First-principles data

compound & symmetry & theory & remark & refractive index & birefringence & experiment \\
\hline
KF (potassium fluoride) & Fm$\bar{3}$m & r²SCANh & of the electrons alone, at long wavelengths & 1.38 & 0.000 & refractive index 1.361 (at 589 nm, 298 K) \\